First-principles data

Q: What does r²SCAN+U give for V₃AsO₈ [No. 113]?
A: The volume is 9.7 Å³/atom.

Q: What does DFT-r2SCAN give for MgCo₃Zn₂ [No. 191]?
A: The volume is 13.9 Å³/atom.

Task: estimate the DFT-r2SCAN result for MgScN [No. 131].
Answer: volume 15.1 Å³/atom

Task: estimate the r²SCAN+rVV10 result for MgSn₂Sb₂ [No. 36].
Answer: volume 28.5 Å³/atom

Q: What does DFT-r2SCAN give for GeMo2N4 [Aea2]?
A: The volume is 11.3 Å³/atom.

Q: What does DFT-r2SCAN give for MgMn₄Ge₃ [No. 65]?
A: The volume is 15.7 Å³/atom.

Q: What does DFT-r2SCAN give for ZrTi₂Ni₃As [No. 1] (NM calculation)?
A: The volume is 14.4 Å³/atom.

Task: estimate the DFT-r2SCAN result for Be₂ZnP₂ [No. 115].
Answer: volume 14.9 Å³/atom

Q: What does r²SCAN+rVV10 give for Al₂MoSe₄ [No. 2] (NM calculation)?
A: The volume is 23.6 Å³/atom.

Q: What does r²SCAN+U+rVV10 give for NiCo2SnO6 [P-1]?
A: The volume is 10.3 Å³/atom.

Q: What does DFT-r2SCAN give for NaNi₄O₈ [No. 12]?
A: The volume is 9.4 Å³/atom.

Task: estimate the r²SCAN+U result for ZnFeO₂ [No. 8].
Answer: volume 12.1 Å³/atom